crystal & system & functional & remark & initial-state In 1s binding-energy shift (relative to its element's mean in the defect-free film) [eV] & initial-state In 1s binding-energy shift (relative to the same atom without the defect) [eV] \\
\hline
amorphous indium gallium zinc oxide with an atomic ratio of In:Ga:Zn = 4:2:3 & In atom (bonded to 5 O and 1 H; to 5 O without the defect; 2.18 Å from the defect) at an O vacancy holding one H (charge -1; as H on metal; the missing O was bonded to 2 In and 1 Ga; nearest metals In at 1.8 Å, In at 1.8 Å, Ga at 2.1 Å, In at 3.1 Å and Ga at 3.2 Å) & r2SCAN & not checked against measurements; a learned potential made the glass; it may ionize in a larger cell; metals trap two of the electrons, and in HSE06 such forms are almost never as stable as charge +1; without the cell's charged background, about 0.2 eV higher per unit of positive charge; with the core hole its sign may differ & 0.15 & -0.02 \\
In-Zn-O in the amorphous phase (In:Zn at. ratio 5:1) & In atom (bonded to 5 O; 2.98 Å from the defect) at interstitial H (charge +1; as a hydroxyl; nearest metals In at 2.6 Å, In at 2.7 Å, In at 2.8 Å, In at 2.9 Å and In at 3.0 Å) & r2SCAN & not checked against measurements; a learned potential made the glass; without the cell's charged background, about 0.2 eV higher per unit of positive charge; with the core hole its sign may differ & 0.07 & 0.16 \\
amorphous In-Ga-Zn oxide (In:Ga:Zn = 2:3:1) & In atom (bonded to 5 O; 2.89 Å from the defect) at an O vacancy (charge +2; the missing O was bonded to 2 In, 1 Ga and 1 Zn; nearest metals In at 2.3 Å, Zn at 2.3 Å, In at 2.9 Å, Ga at 2.9 Å and Ga at 3.4 Å) & r2SCAN & not checked against measurements; a learned potential made the glass; without the cell's charged background, about 0.2 eV higher per unit of positive charge; with the core hole its sign may differ & 0.29 & 0.06 \\
In-Zn-O in the amorphous phase (In:Zn at. ratio 1:2) & In atom (bonded to 5 O; 3.18 Å from the defect) at an O vacancy holding two H (charge +2; as one H on metal and a hydroxyl; the missing O was bonded to 2 In and 1 Zn; nearest metals Zn at 1.9 Å, In at 2.0 Å, In at 2.0 Å, In at 3.2 Å and Zn at 3.9 Å) & r2SCAN & not checked against measurements; a learned potential made the glass; without the cell's charged background, about 0.2 eV higher per unit of positive charge; with the core hole its sign may differ & -0.14 & -0.16 \\
amorphous indium gallium zinc oxide with an atomic ratio of In:Ga:Zn = 4:1:1 & In atom (bonded to 5 O; 3.98 Å from the defect) at an O vacancy holding one H (charge +1; as H on metal; the missing O was bonded to 3 In; nearest metals In at 2.1 Å, In at 2.2 Å, In at 2.2 Å, In at 3.0 Å and In at 3.5 Å) & r2SCAN & not checked against measurements; a learned potential made the glass; without the cell's charged background, about 0.2 eV higher per unit of positive charge; with the core hole its sign may differ & 0.18 & 0.11 \\
amorphous indium gallium zinc oxide with an atomic ratio of In:Ga:Zn = 2:1:2 & In atom (bonded to 6 O; 3.71 Å from the defect) at interstitial H (charge -1; as a hydroxyl; nearest metals In at 2.7 Å, Zn at 2.7 Å, Zn at 2.7 Å, Ga at 2.9 Å and Zn at 3.0 Å) & r2SCAN & not checked against measurements; a learned potential made the glass; metals trap two of the electrons, and in HSE06 such forms are almost never as stable as charge +1; includes a lasting rearrangement of the glass; without the cell's charged background, about 0.2 eV higher per unit of positive charge; with the core hole its sign may differ & -0.06 & 0.04 \\
amorphous form of InGaZnO$_4$ & In atom (bonded to 6 O; 3.87 Å from the defect) at an O vacancy holding one H (charge -1; as H on metal; the missing O was bonded to 2 In and 1 Zn; nearest metals In at 1.8 Å, In at 1.9 Å, Zn at 2.2 Å, Ga at 2.8 Å and Ga at 3.0 Å) & r2SCAN & not checked against measurements; a learned potential made the glass; the structure isn't a minimum in HSE06; it may ionize in a larger cell; metals trap two of the electrons, and in HSE06 such forms are almost never as stable as charge +1; without the cell's charged background, about 0.2 eV higher per unit of positive charge; with the core hole its sign may differ & -0.45 & 0.05 \\
amorphous indium gallium zinc oxide with an atomic ratio of In:Ga:Zn = 3:2:1 & In atom (bonded to 5 O; 3.22 Å from the defect) at interstitial H (charge +1; as a hydroxyl; nearest metals Ga at 2.3 Å, Zn at 2.5 Å, Ga at 2.7 Å, In at 2.7 Å and Ga at 3.0 Å) & r2SCAN & not checked against measurements; a learned potential made the glass; without the cell's charged background, about 0.2 eV higher per unit of positive charge; with the core hole its sign may differ & 0.02 & 0.18 \\
In-Ga-O in the amorphous phase (In:Ga at. ratio 2:1) & In atom (bonded to 5 O; 3.81 Å from the defect) at interstitial H (charge +1; as a hydroxyl; nearest metals In at 2.6 Å, Ga at 2.6 Å, In at 2.7 Å, In at 2.8 Å and In at 3.5 Å) & r2SCAN & not checked against measurements; a learned potential made the glass; without the cell's charged background, about 0.2 eV higher per unit of positive charge; with the core hole its sign may differ & -0.03 & -0.04 \\
amorphous In-Ga oxide (In:Ga = 1:1) & In atom (neighbours O at 2.05, 2.10, 2.14 and 2.35 Å; H at 1.80 Å; nearest metal Ga at 3.15 Å; 1.8 Å from the defect) at interstitial H (charge -1; as H on metal; nearest metals In at 1.8 Å, In at 2.0 Å, Ga at 3.1 Å, Ga at 3.5 Å and Ga at 3.7 Å) & r2SCAN & not checked against measurements; a learned potential made the glass; usually not the lowest form at this charge; without the cell's charged background, about 0.2 eV higher per unit of positive charge; with the core hole its sign may differ & 0.22 & 0.24 \\
In-Ga-O in the amorphous phase (In:Ga at. ratio 1:2) & In atom (bonded to 5 O and 1 H; to 5 O without the defect; 2.38 Å from the defect) at interstitial H (charge -1; as H on metal; nearest metals Ga at 1.8 Å, In at 2.1 Å, In at 2.4 Å, In at 3.3 Å and Ga at 3.5 Å) & r2SCAN & not checked against measurements; a learned potential made the glass; usually not the lowest form at this charge; includes a lasting rearrangement of the glass; without the cell's charged background, about 0.2 eV higher per unit of positive charge; with the core hole its sign may differ & -0.31 & -0.17 \\
amorphous In-Ga oxide (In:Ga = 3:1) & In atom (bonded to 5 O; 2.66 Å from the defect) at an O vacancy holding two H (charge +2; as one H on metal and a hydroxyl; the missing O was bonded to 3 In and 1 Ga; nearest metals In at 2.1 Å, Ga at 2.2 Å, In at 2.2 Å, In at 2.5 Å and In at 3.4 Å) & r2SCAN & not checked against measurements; a learned potential made the glass; without the cell's charged background, about 0.2 eV higher per unit of positive charge; with the core hole its sign may differ & 0.47 & 0.64 \\
amorphous form of In$_2$O$_3$ & In atom (bonded to 5 O; 3.03 Å from the defect) at an O vacancy with one H 2.1 Å away (charge -1; as H on metal; the missing O was bonded to 3 In; the metals nearest to the vacant site are In at 1.6 Å, In at 1.8 Å, In at 2.1 Å, In at 3.6 Å and In at 3.8 Å) & r2SCAN & not checked against measurements; a learned potential made the glass; it may ionize in a larger cell; metals trap two of the electrons, and in HSE06 such forms are almost never as stable as charge +1; without the cell's charged background, about 0.2 eV higher per unit of positive charge; with the core hole its sign may differ & 0.04 & -0.01 \\
amorphous indium gallium zinc oxide with an atomic ratio of In:Ga:Zn = 10:1:1 & In atom (bonded to 5 O; 3.10 Å from the defect) at interstitial H (charge -1; as H on metal; nearest metals In at 1.7 Å, Zn at 2.2 Å, Ga at 3.0 Å, In at 3.1 Å and In at 3.5 Å) & r2SCAN & not checked against measurements; a learned potential made the glass; usually not the lowest form at this charge; includes a lasting rearrangement of the glass; without the cell's charged background, about 0.2 eV higher per unit of positive charge; with the core hole its sign may differ & -0.54 & 0.00 \\
amorphous In-Zn oxide (In:Zn = 1:1) & In atom (bonded to 5 O; 3.93 Å from the defect) at interstitial H (charge -1; as H on metal; nearest metals Zn at 1.7 Å, In at 1.9 Å, Zn at 2.9 Å, Zn at 3.3 Å and Zn at 3.4 Å) & r2SCAN & not checked against measurements; a learned potential made the glass; usually not the lowest form at this charge; includes a lasting rearrangement of the glass; without the cell's charged background, about 0.2 eV higher per unit of positive charge; with the core hole its sign may differ & 0.32 & 0.19 \\
amorphous indium gallium zinc oxide with an atomic ratio of In:Ga:Zn = 5:1:6 & In atom (with a share of the trapped electrons; neighbours O at 2.08, 2.16 and 2.55 Å; nearest metal Zn at 2.50 Å; 3.32 Å from the defect) at an O vacancy holding one H (charge -1; as H on metal; the missing O was bonded to 3 In and 1 Zn; nearest metals Zn at 1.7 Å, In at 1.9 Å, In at 2.7 Å, Zn at 3.1 Å and In at 3.2 Å) & r2SCAN & not checked against measurements; a learned potential made the glass; metals trap two of the electrons, and in HSE06 such forms are almost never as stable as charge +1; without the cell's charged background, about 0.2 eV higher per unit of positive charge; with the core hole its sign may differ & 0.53 & 0.58 \\